4H-carborundum, Al_i, 4H, q = +3, n_def = 1×10²⁰ cm⁻³, without phonon-carrier scattering, isotropic average; PBEsol (partly with r2SCAN force constants) + T-matrix and Boltzmann transport (remark: the same calculation in r2SCAN missed its lab check on dopants that give free carriers; the defect's scattering is probably a little low); loss of lattice thermal conductivity (LTC) at 300 K 41 %; 1/κ_defective − 1/κ_pristine at 300 K 1.6 m K/kW
α-aluminum(III) oxide (space group R-3c), Cr_Al, defect conc. 1E20/cm³, zero charge, 3 unpaired e⁻, directional avg.; r2SCAN + T-matrix and Boltzmann transport (remark: this method missed its lab check; leaves out scattering by the defect's spin or reorientation); loss of lattice thermal conductivity (LTC) at 300 K 5.9 %; 1/κ_defective − 1/κ_pristine at 300 K 1.6 m K/kW
ZB indium monophosphide, Nb_In, neutral charge state, spin moment 2 μ_B, defect density 1×10²⁰ cm⁻³; r2SCAN + T-matrix and Boltzmann transport (remark: this method missed its lab check; leaves out scattering by the defect's spin or reorientation); loss of lattice thermal conductivity (LTC) at 300 K 38 %; 1/κ_defective − 1/κ_pristine at 300 K 9.5 m K/kW
rhombohedral IGZO (ZnInGaO4) (space group R3m), Cr_Zn, orientationally averaged, ordered configuration, 1×10²⁰ cm⁻³ defects in the +2 charge state with 2 unpaired electrons each, without scattering by free carriers; r2SCAN + T-matrix and Boltzmann transport (remark: this method missed its lab check on dopants that give free carriers; the defect's scattering is probably a little low; leaves out scattering by the defect's spin or reorientation; the real, disordered material conducts heat much less well; probably a little high, from the phonon mesh); loss of lattice thermal conductivity (LTC) at 300 K 15 %; 1/κ_defective − 1/κ_pristine at 300 K 7.2 m K/kW
rock-salt magnesium monoxide, N_i, defects of charge -1 at 1 × 10²⁰ cm⁻³, no scattering by free electrons or holes; HSE06 (partly with r2SCAN force constants) + T-matrix and Boltzmann transport (remark: the same calculation in r2SCAN missed its lab check on dopants that give free carriers; the defect's scattering is probably a little low); loss of lattice thermal conductivity (LTC) at 300 K 27 %; 1/κ_defective − 1/κ_pristine at 300 K 6.9 m K/kW
α-gallium mononitride, Zr_Ga, +1 charge state, 1 × 10²⁰ defects per cm³, excluding scattering by free carriers, isotropic average; HSE06 (partly with r2SCAN force constants) + T-matrix and Boltzmann transport (remark: the same calculation in r2SCAN missed its lab check on dopants that give free carriers; the defect's scattering is probably a little low; from a small supercell, whose images affect the defect strongly); loss of lattice thermal conductivity (LTC) at 300 K 36 %; 1/κ_defective − 1/κ_pristine at 300 K 2.3 m K/kW
C (space group Fd-3m), O on C's site, charge -2, no free-carrier scattering, 1e20 defects/cm³; PBEsol (partly with r2SCAN force constants) + T-matrix and Boltzmann transport (remark: the same calculation in r2SCAN missed its lab check on dopants that give free carriers; from a small supercell, whose images affect the defect strongly); loss of lattice thermal conductivity (LTC) at 300 K 71 %; 1/κ_defective − 1/κ_pristine at 300 K 1.1 m K/kW
zinc-blende GaAs (space group F-43m), Sb on As's site, neutral, 1e20 defects/cm³; r2SCAN + T-matrix and Boltzmann transport (remark: this method missed its lab check); loss of lattice thermal conductivity (LTC) at 300 K 18 %; 1/κ_defective − 1/κ_pristine at 300 K 5.2 m K/kW
cubic boron nitride (BN) (space group F-43m), Sb_B, with 1 × 10²⁰ cm⁻³ of charge-neutral defects; r2SCAN + T-matrix and Boltzmann transport (remark: this method missed its lab check); loss of lattice thermal conductivity (LTC) at 300 K 75 %; 1/κ_defective − 1/κ_pristine at 300 K 3.6 m K/kW
wurtzite aluminium nitride, O_N, +1 charge state, 1 × 10²⁰ defects per cm³, excluding scattering by free carriers, isotropic average; HSE06 (partly with r2SCAN force constants) + T-matrix and Boltzmann transport (remark: the same calculation in r2SCAN missed its lab check on dopants that give free carriers; the defect's scattering is probably a little low); loss of lattice thermal conductivity (LTC) at 300 K 14 %; 1/κ_defective − 1/κ_pristine at 300 K 0.46 m K/kW
alpha-gallium sesquioxide, Ti_Ga, +1 charge state, 1 × 10²⁰ defects per cm³, excluding scattering by free carriers, isotropic average; HSE06 (partly with r2SCAN force constants) + T-matrix and Boltzmann transport (remark: the same calculation in r2SCAN missed its lab check on dopants that give free carriers; the defect's scattering is probably a little low); loss of lattice thermal conductivity (LTC) at 300 K 3.1 %; 1/κ_defective − 1/κ_pristine at 300 K 2.2 m K/kW
diamond-cubic germanium, Mo_Ge, neutral charge state, spin moment 2 μ_B, defect density 1×10²⁰ cm⁻³; PBEsol (partly with r2SCAN force constants) + T-matrix and Boltzmann transport (remark: the same calculation in r2SCAN missed its lab check; leaves out scattering by the defect's spin or reorientation; from a small supercell, whose images affect the defect strongly; the host's gap nearly or wholly closes in this functional); loss of lattice thermal conductivity (LTC) at 300 K 37 %; 1/κ_defective − 1/κ_pristine at 300 K 12 m K/kW